When a neutral O vacancy (site 5 of 6) in HfZr3O8 (Amm2) (24-atom cell) is calculated with HSE06@PBE, the calculated largest spacing between adjacent energy levels near the Fermi level is 3.742 eV and the calculated HOMO-LUMO energy gap ΔEHL is 2.127 eV.

When ordered InTe0.25Se0.375S0.375 (P3m1, trigonal) is calculated with PET-OMat-S+D3(BJ) (machine-learned potential), the enthalpy of formation is -0.45 eV per atom.

When an ultrathin sheet of MoSeTe (R3m, rhombohedral) (1-layer) is calculated with optB88-vdW (remark: doubtful), the electron affinity χ is 3.63 eV.

We ran r2SCAN+rVV10 on a neutral Cs vacancy (V_Cs) in CsCu2Br3 (Cmcm, orthorhombic) (pure-element reservoirs, 24-atom supercell) (remark: doubtful: it includes the strain energy of another functional's geometry) and found that its defect formation enthalpy ΔHf is 3.85 eV.

When hexagonal Ni3Sn is calculated with DFT-PBE, the enthalpy of formation is -0.11 eV per atom. Measurements on it find a formation enthalpy of -93.8 kJ/mol (LT, 298 K).

We ran BLYP on TaC (F-43m) and found that its DOS near EF (about ±0.4 eV) is 0.391 states/eV per atom.

We ran DFT-PBEsol on HfTi2VO8 (Cmmm, orthorhombic) (remark: doubtful) and found that its electron spin polarization in an energy window around EF is 90.36 %.

When ordered AgBr0.5Cl0.5 (P4/mmm, tetragonal) is calculated with PET-OMAD-S (machine-learned potential), the bulk modulus K is 52 GPa.